Zr5N6 in P-3m1 (compare: mixture) was studied in RPBE against the same mixture relaxed again, where its RPBE formation energy with respect to the mixture of competing phases equals 85 meV atom⁻¹.
orthorhombic RuMo$_3$TaTi$_2$ in Pnma (compare: mixture) was studied in RPBE against the same mixture relaxed again, where its RPBE formation energy with respect to the mixture of competing phases equals 43 meV atom⁻¹.
tetragonal Hf(CN$_2$)$_2$ (hafnium carbodiimide) in P4$_2$/mnm (compare: mixture) was studied in RPBE against the same mixture relaxed again, where its RPBE formation energy with respect to the mixture of competing phases equals 68 meV atom⁻¹.
monoclinic WTa$_3$Se$_8$ in Cm (compare: mixture) was studied in RPBE against the same mixture relaxed again, where its RPBE formation energy with respect to the mixture of competing phases equals 0.0 meV atom⁻¹.